Simulation summary

Crystal; System; Functional; Remark; Result
Hf3Ge2 in contact with β-Ga2O3(001); -; r2SCAN with HSE06 band edges; this method failed its lab check; "n-type Schottky barrier height 0.11 eV; p-type Schottky barrier height 4.08 eV"
Co(0001) on a VB(111) (CrB type) substrate; -; r2SCAN+rVV10; this method failed its lab check; "work of separation W_sep 4.86 J/m^2; work of adhesion (lesser of the work of separation and twice the metal surface energy) 4.86 J/m^2"
I41/amd HfSiO4(100) on Pnma SrIn2O4(100); -; r2SCAN+rVV10; -; "work of separation W_sep 1.80 J/m^2; shortest nearest-neighbor distance across the interface 2.12 angstrom; interface dipole (ID) 1.41 eV"
amorphous B0.6Si0.4O1.24N0.31 on 4H-SiC; -; r²SCAN; a learned potential made the glass; "ρ (insulator) 2.010 g cm⁻³; ion-clamped dielectric constant of the insulator 2.338"
MoSeS on HfSeS; -; r2SCAN+rVV10; -; "interlayer adhesion energy 15.45 meV/Å²; van der Waals gap 3.355 angstrom; interfacial dipole shift 0.015 eV"
NiSi0.5Ge0.5(010)/Si0.5Ge0.5(001) interface with Bi substituted for Ge or Si; 1.62×10¹⁴ cm⁻²; HSE; "the reference site may not be converged; an idealized interface; the same calculation in r2SCAN failed its lab check"; "segregation energy from bulk Si0.5Ge0.5 -1.03 eV; segregation energy from bulk NiSi0.5Ge0.5 -0.96 eV; energy of partitioning from Si0.5Ge0.5 into NiSi0.5Ge0.5 -0.07 eV"
film of InTe(110) on rhombohedral GeTe(11-20); -; r2SCAN+rVV10; -; "shortest nearest-neighbor distance across the interface 2.87 angstrom; interface dipole (ID) -0.09 eV"
film of La2O2Te(101) on Ba4As2O(101); -; r2SCAN+rVV10; -; "work of separation W_sep 1.04 J/m^2; shortest nearest-neighbor distance across the interface 2.23 angstrom; interface dipole (ID) 0.10 eV"
InPS4(100)/La2Si2O7(001); -; r2SCAN+rVV10 with HSE06 band edges; -; "valence band offset ΔE_v (positive if lower in the substrate) 1.61 eV; conduction band offset ΔE_c (positive if lower in the substrate) -1.87 eV"
Zn0.875Cd0.125S/Al0.9375Ga0.0625P on Zn0.875Cd0.125S(110); -; HSE06 + spin-orbit coupling; this method failed a lab check: barrier for electrons; conduction band offset ΔE_c (positive if lower in the first layer) -0.256 eV
MoSe2/In2Se3-down van der Waals heterostructure; -; HSE06 with r2SCAN's spin-orbit shift; -; "calculated band gap of the bottom layer 1.504 eV; calculated band gap of the top layer 1.795 eV"
Y3Ga on a-HfO2; -; r2SCAN with HSE06 band edges; "a learned potential made the glass; doubtful"; p-type Schottky barrier height 4.653 eV